- rhombohedral NdCr3(BO3)4: r2SCAN+U enthalpy of formation -2.75 eV per atom
- HgZnTe2 in I-42d: r2SCAN+rVV10 κL along a at 300 K (BTE, r2SCAN) 1.05 W/m-K, BTE-calculated b-direction phonon thermal conductivity κph at 300 K in r2SCAN 1.05 W/m-K, lattice contribution to the c-axis thermal conductivity at 300 K from Boltzmann transport theory at the r2SCAN level 1.09 W/m-K, κ-weighted median phonon MFP (r2SCAN, BTE, 300 K) 38.4 nm, isotopically pure average lattice thermal conductivity at 300 K (r2SCAN, BTE) 1.07 W/m-K, four-phonon (4ph) share of scattering among the phonons responsible for heat transport at 300 K from the Peierls–Boltzmann equation in r2SCAN 32.0 %
- GeBrF in Pnma: AMSET (on r2SCAN's bands) electron mobility in the photodiode 7.7 cm²/(V s), hole mobility in the photodiode 2.7 cm²/(V s)
- L12 NbAl3: r2SCAN rms group velocity of electrons at the Fermi energy 6.29 10⁵ m/s, Drude plasma frequency for E ∥ a 5.74 eV, intraband plasma frequency for b-axis polarisation 5.74 eV, c-axis plasma frequency 5.74 eV
- Ti6AuIn in Pm-3, (321) surface: PBEsol surface formation energy 2.23 J m-2
- Y3As2Se in Immm: r2SCAN magnetic moment per atom 0.00 μB per atom
- Sc5HfN5 in C2/m, (2 0 1) face: r2SCAN work function 2.32 eV
- CaAg10Zn2 in Fmmm, (021) surface: r2SCAN work function 4.02 eV